formula  case  method  remark  result
protolytic elimination of C2H6 from Al(C2H5)3 + HCOOH to form Al(C2H5)2(HCOO) in the gas phase  -  ωB97M-V//ωB97X-D3(BJ)  -  reaction enthalpy at 298 K -223.8 kJ/mol; Gibbs energy of reaction at 100 °C and 1 bar -210.7 kJ/mol; Gibbs energy of reaction at 200 °C and 1 bar -207.7 kJ/mol; Gibbs energy of reaction at 300 °C and 1 bar -204.6 kJ/mol; Gibbs energy of reaction at 400 °C and 1 bar -201.5 kJ/mol
protonolysis channel of the gas-phase RhCl(CO)2 + CH3CH(CH3)OH reaction leading to Rh(CH3CH(CH3)O)(CO)2 + HCl  -  ωB97M-V//ωB97X-D3(BJ)  this method missed its lab check on transition metals' reaction enthalpies  reaction enthalpy at 298 K 48.6 kJ/mol; Gibbs energy of reaction at 100 °C and 1 bar 66.9 kJ/mol; Gibbs energy of reaction at 200 °C and 1 bar 72.1 kJ/mol; Gibbs energy of reaction at 300 °C and 1 bar 77.3 kJ/mol; Gibbs energy of reaction at 400 °C and 1 bar 82.4 kJ/mol
gas-phase reaction Zr(vinyl)Cl3 → ZrHCl3 + C2H2  -  PBE0-D3(BJ)  not checked against measurements  reaction enthalpy at 298 K 216.9 kJ/mol; reaction entropy at 298 K and 1 bar 135 J/(mol K)
gas-phase reaction PH2F → PH + HF  -  ωB97M-V//PBE0-D3(BJ)  not checked against measurements  reaction enthalpy at 298 K 231.7 kJ/mol; Gibbs energy of reaction at 298 K and 1 bar 194 kJ/mol; Gibbs energy of reaction at 500 K and 1 bar 168 kJ/mol; Gibbs energy of reaction at 700 K and 1 bar 141 kJ/mol
the gas-phase reaction Rh(EtCp)(cod) → Rh(cod) + EtCp  cod: 1,5-cyclooctadiene  RPBE//PBE0-D3(BJ)  not checked against measurements  reaction enthalpy at 298 K 294.9 kJ/mol
the gas-phase reaction SeH(vinyl) → Se + C2H4  -  PBE0-D3(BJ)  not checked against measurements  reaction enthalpy at 298 K 169.1 kJ/mol; reaction entropy at 298 K and 1 bar 110 J/(mol K)
gas-phase reaction IrF4 → IrF3 + F  -  CCSD(T)//PBE0-D3(BJ)  not checked against measurements; the program warned about an electronic state  reaction enthalpy at 298 K 374.6 kJ/mol
the gas-phase reaction RuO4 + SiH(OSiH3)3 → RuO2(OSi(OSiH3)3)(OH)  second reactant: a molecular model of a hydride; surface modeled: silica  PW6B95-D3(BJ)//ωB97X-D3(BJ)  not checked against measurements  reaction enthalpy at 298 K -359.1 kJ/mol
the gas-phase oxidative addition Ru(CO)3 + H2O → RuH(OH)(CO)3  -  PBE0-D3(BJ)//ωB97X-D3(BJ)  the same calculation in ωB97M-V missed its lab check on transition metals' reaction enthalpies  reaction enthalpy at 298 K -105.7 kJ/mol
InF3 + AlH(CH3)2 → InHF2 + Al(CH3)2F (gas-phase ligand exchange)  -  ωB97M-V//ωB97X-D3(BJ)  not checked against measurements  reaction enthalpy at 298 K -182.3 kJ/mol; Gibbs energy of reaction at 100 °C and 1 bar -184.8 kJ/mol; Gibbs energy of reaction at 200 °C and 1 bar -185.7 kJ/mol; Gibbs energy of reaction at 300 °C and 1 bar -186.6 kJ/mol; Gibbs energy of reaction at 400 °C and 1 bar -187.5 kJ/mol
gas-phase reaction SbMe3 + HF → SbMe2F + CH4  -  ωB97M-V//PBE0-D3(BJ)  not checked against measurements  reaction enthalpy at 298 K -85.0 kJ/mol; Gibbs energy of reaction at 298 K and 1 bar -87 kJ/mol; Gibbs energy of reaction at 500 K and 1 bar -88 kJ/mol; Gibbs energy of reaction at 700 K and 1 bar -88 kJ/mol
the gas-phase reaction Ir(EtCp)(C2H4)2 + H2 → IrH(C2H4)2 + EtCpH  -  PBE0-D3(BJ)  not checked against measurements  reaction enthalpy at 298 K 189.6 kJ/mol; reaction entropy at 298 K and 1 bar 82 J/(mol K)